First-principles data

Calculations on Sb_Zr in m-ZrO2 (+1 charge state, 1 × 10²⁰ defects per cm³, excluding scattering by free carriers, isotropic average) with r2SCAN + T-matrix and Boltzmann transport (remark: this method missed its lab check on dopants that give free carriers; the defect's scattering is probably a little low; the host's anharmonic force constants fit less well than usual) yield a phonon thermal conductivity at 200 K of 12.8 W/mK, a phonon thermal conductivity at 400 K of 6.94 W/mK and a phonon thermal conductivity at 600 K of 4.99 W/mK. Calculations on Mg_C in cubic diamond (C) (defect conc. 1E20/cm3, q = +1, 3 unpaired e⁻, excl. free-carrier scattering) with HSE06 (partly with r2SCAN force constants) + T-matrix and Boltzmann transport (remark: the same calculation in r2SCAN missed its lab check on dopants that give free carriers; leaves out scattering by the defect's spin or reorientation; from a small supercell, whose images affect the defect strongly) yield a phonon thermal conductivity at 200 K of 1120 W/mK, a phonon thermal conductivity at 400 K of 571 W/mK and a phonon thermal conductivity at 600 K of 477 W/mK. With HSE06 (partly with r2SCAN force constants) + T-matrix and Boltzmann transport, we obtain for La_Ga in monoclinic Ga2O3 (octahedral Ga site, neutral charge state, defect concentration 1 × 10²⁰ cm⁻³, directionally averaged) (remark: the same calculation in r2SCAN missed its lab check) a phonon thermal conductivity at 200 K of 16.7 W/mK, a phonon thermal conductivity at 400 K of 9.02 W/mK and a phonon thermal conductivity at 600 K of 6.36 W/mK. With HSE06 (partly with r2SCAN force constants) + T-matrix and Boltzmann transport, we obtain for Hf_C in 4H-SiC [P6_3mc] (4H, 1×10²⁰ cm⁻³ of neutral Hf_C(h), relaxed off-center, Hf_i–V_C-like, isotropic average) (remark: the same calculation in r2SCAN missed its lab check; from a small supercell, whose images affect the defect strongly) a phonon thermal conductivity at 200 K of 140 W/mK, a phonon thermal conductivity at 400 K of 85.5 W/mK and a phonon thermal conductivity at 600 K of 66.3 W/mK. Calculations on Ta_Ga in alpha-GaN (+2 charge state, 1 × 10²⁰ defects per cm³, excluding scattering by free carriers, isotropic average) with HSE06 (partly with r2SCAN force constants) + T-matrix and Boltzmann transport (remark: the same calculation in r2SCAN missed its lab check on dopants that give free carriers; the defect's scattering is probably a little low; from a small supercell, whose images affect the defect strongly) yield a phonon thermal conductivity at 200 K of 145 W/mK, a phonon thermal conductivity at 400 K of 81.7 W/mK and a phonon thermal conductivity at 600 K of 59.7 W/mK. Calculations on Cu_i in 3C-GaP (net charge +1 per defect, number density 1 x 10^20/cm^3, scattering by free charge carriers excluded) with PBEsol (partly with r2SCAN force constants) + T-matrix and Boltzmann transport (remark: the same calculation in r2SCAN missed its lab check on dopants that give free carriers; the defect's scattering is probably a little low; may not be converged in the phonon mesh) yield a phonon thermal conductivity at 200 K of 48.7 W/mK, a phonon thermal conductivity at 400 K of 26.7 W/mK and a phonon thermal conductivity at 600 K of 19.0 W/mK. With HSE06 (partly with r2SCAN force constants) + T-matrix and Boltzmann transport, we obtain for Bi on Si's site in diamond cubic Si [Fd-3m] (charge +1, no free-carrier scattering, 1e20 defects/cm³) (remark: the same calculation in r2SCAN missed its lab check on dopants that give free carriers; from a small supercell, whose images affect the defect strongly) a phonon thermal conductivity at 200 K of 78.9 W/mK, a phonon thermal conductivity at 400 K of 50.7 W/mK and a phonon thermal conductivity at 600 K of 37.8 W/mK. With PBEsol (partly with r2SCAN force constants) + T-matrix and Boltzmann transport, we obtain for Zr_Zn in wurtzite ZnO (+2 charge state, 1 × 10²⁰ defects per cm³, excluding scattering by free carriers, isotropic average) (remark: the same calculation in r2SCAN missed its lab check on dopants that give free carriers; the defect's scattering is probably a little low; the change in the bonds probably reaches beyond the atoms calculated) a phonon thermal conductivity at 200 K of 42.7 W/mK, a phonon thermal conductivity at 400 K of 22.3 W/mK and a phonon thermal conductivity at 600 K of 14.6 W/mK. With HSE06 (partly with r2SCAN force constants) + T-matrix and Boltzmann transport, we obtain for I_As in zinc-blende GaAs (net charge +2 per defect, number density 1 x 10^20/cm^3, scattering by free charge carriers excluded) (remark: the same calculation in r2SCAN missed its lab check on dopants that give free carriers; the defect's scattering is probably a little low) a phonon thermal conductivity at 200 K of 33.3 W/mK, a phonon thermal conductivity at 400 K of 19.5 W/mK and a phonon thermal conductivity at 600 K of 13.9 W/mK. With r2SCAN + T-matrix and Boltzmann transport, we obtain for Cl_i in 2H-AlN (+1 charge state, 1 × 10²⁰ defects per cm³, excluding scattering by free carriers, isotropic average) (remark: this method missed its lab check on dopants that give free carriers; the defect's scattering is probably a little low) a phonon thermal conductivity at 200 K of 200 W/mK, a phonon thermal conductivity at 400 K of 108 W/mK and a phonon thermal conductivity at 600 K of 77.9 W/mK. With HSE06 (partly with r2SCAN force constants) + T-matrix and Boltzmann transport, we obtain for Mg on In's site in ZnInGaO4 [R3m] (ordered model, charge +1, no free-carrier scattering, 1e20 defects/cm³, averaged over directions) (remark: the same calculation in r2SCAN missed its lab check on dopants that give free carriers; the defect's scattering is probably a little low; the real, disordered material conducts heat much less well) a phonon thermal conductivity at 200 K of 29.8 W/mK, a phonon thermal conductivity at 400 K of 14.3 W/mK and a phonon thermal conductivity at 600 K of 9.57 W/mK. Calculations on N on P's site in zinc-blende AlP [F-43m] (neutral, 1e20 defects/cm³) with r2SCAN + T-matrix and Boltzmann transport (remark: this method missed its lab check) yield a phonon thermal conductivity at 200 K of 112 W/mK, a phonon thermal conductivity at 400 K of 53.2 W/mK and a phonon thermal conductivity at 600 K of 35.3 W/mK.